Simulation summary

We ran ωB97M-V//ωB97X-D3(BJ) on the gas-phase dissociative electron attachment e⁻ + SnCl2(NEtMe) → SnCl2 + NEtMe⁻ (remark: not checked against measurements) and found that its thermochemical threshold at 0 K is 0.47 eV.

We ran PBE0-D3(BJ)//ωB97X-D3(BJ) on the gas-phase DEA reaction IrOCl + e⁻ → IrO⁻ + Cl (remark: not checked against measurements) and found that its thermochemical threshold at 0 K is 2.02 eV.

We ran PBE0-D3(BJ)//ωB97X-D3(BJ) on the gas-phase ion-pair formation e⁻ + BMe3 → BMe2⁺ + CH3⁻ + e⁻ (remark: not checked against measurements) and found that its thermochemical threshold at 0 K is 10.44 eV.

When the gas-phase ion-pair formation e⁻ + GaCl2(OSiH3) → GaCl(OSiH3)⁺ + Cl⁻ + e⁻ is calculated with r²SCAN-D4//ωB97X-D3(BJ) (remark: not checked against measurements), the thermochemical threshold at 0 K is 8.53 eV.

When electron-impact cracking of YCl3(NH3) gas to YCl3⁺ + NH3 + 2e⁻ is calculated with ωB97M-V//ωB97X-D3(BJ) (remark: not checked against measurements), the thermochemical threshold at 0 K is 12.07 eV.

We ran B2GP-PLYP-D3(BJ)//ωB97X-D3(BJ) on the gas-phase DEA reaction HCOOH + e⁻ → O2CH⁻ + H (parent molecule: formic acid) (remark: not checked against measurements) and found that its thermochemical threshold at 0 K is 1.17 eV.

We ran PBE0-D3(BJ)//ωB97X-D3(BJ) on the gas-phase dissociative electron attachment e⁻ + NMe2Pr → nPr⁻ + NMe2 (parent molecule: N,N-dimethylpropylamine) (remark: not checked against measurements) and found that its thermochemical threshold at 0 K is 3.30 eV.

When the electron-induced loss of a singly charged chlorine cation from gas-phase SnCl3(OH) leaving neutral SnCl2(OH) and 2 free electrons is calculated with PBE0-D3(BJ)//ωB97X-D3(BJ) (remark: not checked against measurements), the thermochemical threshold at 0 K is 16.50 eV.

When the gas-phase ion-pair formation e⁻ + Ni(C2H4)(CO) → Ni(CO)⁻ + C2H4⁺ + e⁻ is calculated with CCSD(T)//ωB97X-D3(BJ) (remark: not checked against measurements; some of this molecule's thresholds have a large triples correction), the thermochemical threshold at 0 K is 11.47 eV.

When electron-impact ion-pair formation from gas-phase GaFCl2 giving GaCl2⁺ and F⁻ is calculated with r²SCAN-D4//ωB97X-D3(BJ) (remark: not checked against measurements), the thermochemical threshold at 0 K is 10.09 eV.

When the gas-phase dissociative electron attachment e⁻ + AlMe2(O2CH) → AlMe2⁻ + O2CH is calculated with B2GP-PLYP-D3(BJ)//ωB97X-D3(BJ) (remark: not checked against measurements), the thermochemical threshold at 0 K is 5.33 eV.

We ran r²SCAN-D4//ωB97X-D3(BJ) on the gas-phase ion-pair formation e⁻ + iPrOH → CH3CHOH⁺ + CH3⁻ + e⁻ (parent molecule: isopropanol) (remark: not checked against measurements) and found that its thermochemical threshold at 0 K is 10.21 eV.

We ran r²SCAN-D4//ωB97X-D3(BJ) on the gas-phase ion-pair formation e⁻ + B(NHMe)3 → B(NHMe)2⁺ + NHMe⁻ + e⁻ (remark: not checked against measurements) and found that its thermochemical threshold at 0 K is 9.95 eV.

We ran PBE0-D3(BJ)//ωB97X-D3(BJ) on the gas-phase dissociative ionization e⁻ + ZnEtI → ZnI⁺ + C2H5 + 2 e⁻ (remark: not checked against measurements) and found that its thermochemical threshold at 0 K is 11.03 eV.

We ran PBE0-D3(BJ)//ωB97X-D3(BJ) on the gas-phase dissociative electron attachment e⁻ + (CH2SiH2)2 → C2H7Si2 (SMILES [CH]1[SiH2]C[SiH2]1) + H⁻ (parent molecule: 1,3-disilacyclobutane) (remark: not checked against measurements) and found that its thermochemical threshold at 0 K is 3.47 eV.

When the gas-phase ion-pair formation e⁻ + SiF2(OSiMe3) → SiF2⁻ + OSiMe3⁺ (rearranged) + e⁻ is calculated with PBE0-D3(BJ)//ωB97X-D3(BJ) (remark: not checked against measurements), the thermochemical threshold at 0 K is 9.31 eV.

When the reaction SnF4(AsH3)(g) + e⁻ → SnF3(AsH3)⁻(g, weakly bound fragment complex) + F(g) is calculated with r²SCAN-D4//ωB97X-D3(BJ) (remark: not checked against measurements), the thermochemical threshold at 0 K is 0.73 eV.

We ran r²SCAN-D4//ωB97X-D3(BJ) on electron-impact cracking of CoCl(CO)2 gas to CoCl(CO)⁺ + CO + 2e⁻ (remark: not checked against measurements) and found that its thermochemical threshold at 0 K is 10.46 eV.

We ran PBE0-D3(BJ)//ωB97X-D3(BJ) on the electron-induced loss of a singly charged hydrogen cation from gas-phase SiH2(AsH3) leaving neutral SiH(AsH3) and 2 free electrons (remark: not checked against measurements) and found that its thermochemical threshold at 0 K is 16.70 eV.

When the gas-phase dissociative electron attachment e⁻ + SnEt3 → SnEt2 + C2H5⁻ is calculated with CCSD(T)//ωB97X-D3(BJ) (remark: not checked against measurements), the thermochemical threshold at 0 K is 1.77 eV.

We ran CCSD(T)//ωB97X-D3(BJ) on electron-impact ion-pair formation from gas-phase TaHCl giving TaH⁺ and Cl⁻ (remark: not checked against measurements; a ground state's spin is unsure) and found that its thermochemical threshold at 0 K is 8.51 eV.

When the gas-phase dissociative ionization e⁻ + S(OH)2 → S(OH)⁺ + OH + 2 e⁻ is calculated with CCSD(T)//ωB97X-D3(BJ) (remark: not checked against measurements), the thermochemical threshold at 0 K is 12.56 eV.

We ran ωB97M-V//ωB97X-D3(BJ) on the gas-phase dissociative ionization e⁻ + PCl2(OSiMe3) → PCl2⁺ + OSiMe3 + 2 e⁻ (remark: not checked against measurements) and found that its thermochemical threshold at 0 K is 12.96 eV.

We ran CCSD(T)//ωB97X-D3(BJ) on the gas-phase dissociative electron attachment e⁻ + BFCl → BCl⁻ + F (remark: not checked against measurements) and found that its thermochemical threshold at 0 K is 5.37 eV.